Calculated properties

GGA-PBEsol predicts that the (110) surface of MgZr3Co2 [P4/mmm] (4.3 Å film) has a density of electronic states g(E) within roughly 0.2 eV on either side of the Fermi level of 0.908 states/eV per atom and a maximum local spin moment of 0.000 Bohr magnetons.

r²SCAN gives the (100) surface of YCuSb2 [P4/nmm, tetragonal] (slab thickness = 6.4 Å) a density of electronic states g(E) within roughly 0.2 eV on either side of the Fermi level of 0.470 states/eV per atom.

DFT-LDA predicts that IrRhAl2 [Fm-3m] has a density of electronic states g(E) within roughly 0.2 eV on either side of the Fermi level of 0.340 states/eV per atom and a ⟨vF⟩ of 4.412 10⁵ m/s.

r²SCAN predicts that the (110) surface of Sr2MgAu [P4/mmm, tetragonal] (slab thickness = 10.8 Å) has a density of electronic states g(E) within roughly 0.2 eV on either side of the Fermi level of 0.781 states/eV per atom.

HSE06+D3(BJ) predicts that a sheet of Ti2SiAsTe2 [P-4m2, tetragonal] (1 monolayer) has a density of electronic states g(E) within roughly 0.2 eV on either side of the Fermi level of 0.265 states/eV per atom.

SCAN+rVV10 predicts that a (110) film of LaZrPd2 (thickness t ≈ 7 Å (ordered-cell indices), Lu substitution at the outermost La sites) (remark: doubtful) has a density of electronic states g(E) within roughly 0.2 eV on either side of the Fermi level of 0.696 states/eV per atom.

HSEsol predicts that the (10-10) surface of LaNi2Ga [P6_3/mmc, hexagonal] (slab thickness = 7.2 Å) (remark: doubtful) has a density of electronic states g(E) within roughly 0.2 eV on either side of the Fermi level of 0.442 states/eV per atom.

HISS gives the (010) surface of TiCoSn [Pnma, orthorhombic] (slab thickness = 8.1 Å) a density of electronic states g(E) within roughly 0.2 eV on either side of the Fermi level of 0.575 states/eV per atom.

HSE gives the (110) surface of MoRh [P4/mmm, tetragonal] (slab thickness = 5.8 Å) a density of electronic states g(E) within roughly 0.2 eV on either side of the Fermi level of 0.865 states/eV per atom.

r²SCAN predicts that the (110) surface of TiHfNbC3 [I4mm, tetragonal] (slab thickness = 6.7 Å) has a density of electronic states g(E) within roughly 0.2 eV on either side of the Fermi level of 0.260 states/eV per atom.

PBEsol+SOC predicts that the (110) surface of RhCo2Ni2Al5 [P4/mmm, tetragonal] (slab thickness = 4.0 Å) has a density of electronic states g(E) within roughly 0.2 eV on either side of the Fermi level of 0.957 states/eV per atom, a maximum local spin moment of 0.778 Bohr magnetons and a magnitude of the largest atomic orbital magnetic moment of 0.047 Bohr magnetons.

DFT-LDA gives the (11-20) surface of Co2AuCu3Sn6 [P312, trigonal] (slab thickness = 7.0 Å) a density of electronic states g(E) within roughly 0.2 eV on either side of the Fermi level of 0.518 states/eV per atom.